Calculated properties

compound, case, functional, remark, "minimum removal energy over the sites sampled, any ligands coming from the surface [eV]"
"initially bare Si0.5Ge0.5(100), with buckled dimers (p(2×2)), after adsorbing 1.6 HF per nm²", "removal of one surface atom as SiF(g), simulation cell with a 1.23 nm² cross-section parallel to the surface", rev-vdW-DF2//r²SCAN+rVV10, not checked against measurements; an upper bound; one random arrangement of the alloy, 4.20
"initially bare MgO(100), after adsorbing 8.5 HBr per nm²", "removal of one surface atom as H2O(g), 1.41 nm² cell", r²SCAN+rVV10, "not checked against measurements; a rebuilt layer, which a real surface needn't reach; an upper bound", 2.41
"initially bare Ge(100), with buckled dimers (p(2×2)), after adsorbing 18.8 O per nm²", "removal of one surface atom as Ge(g), 1.28 nm² cell", RPBE//r²SCAN+rVV10, "not checked against measurements; a rebuilt layer, which a real surface needn't reach; an upper bound", 3.92
"hydroxylated rutile SnO2(110), with 4.7 terminal OH and 4.7 bridging OH per nm², after replacing 4.7 OH per nm² by Cl", "removal of one surface atom as SnCl4(g), 1.29 nm² cell", HSE06//r²SCAN+rVV10, not checked against measurements; an upper bound; sensitive to the slab's thickness, 5.45
"initially bare Mo(100), after adsorbing 20.2 F per nm²", "removal of one surface atom as MoF3(g), 0.79 nm² cell", RPBE//r²SCAN+rVV10, "not checked against measurements; a rebuilt layer, which a real surface needn't reach; an upper bound; r2SCAN+rVV10's magnetism here may be an artefact", 2.41
"F-substituted hydroxylated α-Al2O3(0001), initially 15.3 bridging OH per nm², with 5.1 per nm² of them replaced by F", "removal of one surface atom as AlF3(g), simulation cell with a 1.37 nm² cross-section parallel to the surface", rev-vdW-DF2//r²SCAN+rVV10, not checked against measurements; an upper bound, 4.61
"GaN(0001) with 75% of the surface Ga atoms terminated by NH2 and 25% by NH3, after replacement of 2.9 NH2/nm² with F", "removal of one surface atom as GaF3(g), simulation cell with a 1.05 nm² cross-section parallel to the surface", RPBE//r²SCAN+rVV10, not checked against measurements; an upper bound; the polar slab has an unscreened field, 6.68
"rearranged form of fluorinated wurtzite ZnO(10-10), with F, after adsorbing 6.0 HF per nm²", "removal of one surface atom as ZnF2(g), 1.34 nm² cell", RPBE//r²SCAN+rVV10, "not checked against measurements; a rebuilt layer, which a real surface needn't reach; an upper bound", 1.47
"initially bare TiN(100), after replacing 11.2 N per nm² by O", "removal of one surface atom as TiO2(g), 0.71 nm² cell", r²SCAN+rVV10, not checked against measurements; an upper bound; the slab may be too thin, 8.87
"Si(111), with one H on each top Si atom, after replacing 7.8 H per nm² by I", "removal of one surface atom as SiI4(g), 1.15 nm² cell", rev-vdW-DF2//r²SCAN+rVV10, not checked against measurements; an upper bound, 5.22
"AlN(10-10), with one F on each top Al and one H on each top N, after replacing 1.1 N per nm² by 3 F each", "removal of one surface atom as AlF3(g), simulation cell with a 0.93 nm² cross-section parallel to the surface", r²SCAN+rVV10, "not checked against measurements; a rebuilt layer, which a real surface needn't reach; an upper bound", 1.89
"pre-fluorinated monoclinic HfO2(-111) (rearranged, F-bearing) that has lost 1.5 O/nm² and gained 2 F in place of each lost atom", "removal of one surface atom as HfF4(g), simulation cell with a 1.31 nm² cross-section parallel to the surface", rev-vdW-DF2//r²SCAN+rVV10, "not checked against measurements; a rebuilt layer, which a real surface needn't reach; an upper bound", 2.22
"initially bare RuAl(110), after adsorbing 16.0 Cl per nm²", "removal of one surface atom as AlCl3(g), 1.00 nm² cell", rev-vdW-DF2//r²SCAN+rVV10, "not checked against measurements; a rebuilt layer, which a real surface needn't reach; an upper bound; r2SCAN+rVV10's magnetism here may be an artefact", 0.56
initially clean GaAs(110) with 4.4 adsorbed HF molecules per nm², "removal of one surface atom as GaF3(g), simulation cell with a 1.35 nm² cross-section parallel to the surface", HSE06//r²SCAN+rVV10, not checked against measurements; an upper bound, 3.20
"F-substituted anatase TiO2(101), with 5.2 O/nm² of the initially bare surface replaced by 2 F per O", "removal of one surface atom as TiF4(g), simulation cell with a 1.16 nm² cross-section parallel to the surface", RPBE//r²SCAN+rVV10, not checked against measurements; an upper bound, 1.14
"H-adsorbed Al(111) (θ = 4.8 H/nm², initially adsorbate-free surface)", "removal of one surface atom as AlH(g), simulation cell with a 0.83 nm² cross-section parallel to the surface", RPBE//r²SCAN+rVV10, "not checked against measurements; a rebuilt layer, which a real surface needn't reach; an upper bound", 2.85
"4H-SiC(0001), with one H on each top Si atom, after replacing 12.2 H per nm² by F", "removal of one surface atom as SiF4(g), 0.98 nm² cell", r²SCAN+rVV10, "not checked against measurements; a rebuilt layer, which a real surface needn't reach; an upper bound; on the hexagonally stacked one of this polytype's two terraces", 9.41
"initially bare CoSi2(111), ending in a Si-Co-Si trilayer, after adsorbing 8.2 F per nm²", "removal of one surface atom as SiF4(g), simulation cell with a 1.10 nm² cross-section parallel to the surface", r²SCAN+rVV10, not checked against measurements; an upper bound, 2.67
"Si3N4(10-10) (β phase, clean surface + 6.8 adsorbed HF per nm²)", "removal of one surface atom as NH3(g), simulation cell with a 1.32 nm² cross-section parallel to the surface", r²SCAN+rVV10, "not checked against measurements; a rebuilt layer, which a real surface needn't reach; an upper bound", 0.58
"α-quartz SiO2(0001) with 9.7 geminal silanols per nm², after adsorbing 1.4 HF per nm²", "removal of one surface atom as H2O(g), 1.44 nm² cell", rev-vdW-DF2//r²SCAN+rVV10, not checked against measurements; an upper bound, 0.65
"initially bare amorphous InGaZnO4, after adsorbing 3.4 H per nm²", "removal of one surface atom as H2O(g), 1.16 nm² cell", RPBE//r²SCAN+rVV10, "not checked against measurements; a rebuilt layer, which a real surface needn't reach; an upper bound; one patch of a glass that a learned potential made", 1.45
"I-adsorbed Cu(110) (θ = 5.6 I/nm², initially adsorbate-free surface)", "removal of one surface atom as Cu(g), simulation cell with a 0.72 nm² cross-section parallel to the surface", r²SCAN+rVV10, not checked against measurements; an upper bound, 4.28
initially clean NiAl(110) after adsorption of 17.3 N atoms per nm², "removal of one surface atom as Ni(g), simulation cell with a 0.92 nm² cross-section parallel to the surface", r²SCAN+rVV10, "not checked against measurements; a rebuilt layer, which a real surface needn't reach; an upper bound", 4.67
"I-adsorbed Pt(111) (θ = 5.0 I/nm², initially adsorbate-free surface)", "removal of one surface atom as Pt(g), simulation cell with a 0.80 nm² cross-section parallel to the surface", RPBE//r²SCAN+rVV10, not checked against measurements; an upper bound, 5.01
"HF-adsorbed bixbyite Y2O3(111) (3.1 HF/nm², initially bare)", "removal of one surface atom as YF3(g), simulation cell with a 1.94 nm² cross-section parallel to the surface", r²SCAN+rVV10, not checked against measurements; an upper bound, 7.41
"F-adsorbed W(110) (θ = 21.2 F/nm², initially adsorbate-free surface)", "removal of one surface atom as WF4(g), simulation cell with a 0.85 nm² cross-section parallel to the surface", RPBE//r²SCAN+rVV10, "not checked against measurements; a rebuilt layer, which a real surface needn't reach; an upper bound", 2.09
"fluorinated monoclinic ZrO2(001), with 7.5 bridging F per nm², after adsorbing 1.9 HF per nm²", "removal of one surface atom as ZrF4(g), simulation cell with a 1.07 nm² cross-section parallel to the surface", RPBE//r²SCAN+rVV10, not checked against measurements; an upper bound, 1.98
"initially bare Ni(100), after adsorbing 4.2 S per nm²", "removal of one surface atom as Ni(g), 0.96 nm² cell", rev-vdW-DF2//r²SCAN+rVV10, not checked against measurements; an upper bound; its electronic state is in doubt, 5.87
"O-adsorbed Ru(0001) (θ = 1.3 O/nm², initially adsorbate-free surface)", "removal of one surface atom as Ru(g), simulation cell with a 0.76 nm² cross-section parallel to the surface", RPBE//r²SCAN+rVV10, not checked against measurements; an upper bound, 7.40
"Cl-adsorbed Ag(111) (θ = 1.2 Cl/nm², initially adsorbate-free surface)", "removal of one surface atom as Ag(g), simulation cell with a 0.86 nm² cross-section parallel to the surface", rev-vdW-DF2//r²SCAN+rVV10, not checked against measurements; an upper bound, 3.20